Calculated properties

formula & space group & case & functional & mean distance from Sn to its 10 nearest neighbours [Å] \\
\hline
Co2Ni2SnSi & Pmc21 & 1 + 1 superlattice & DFT (PBEsol) & 2.553 \\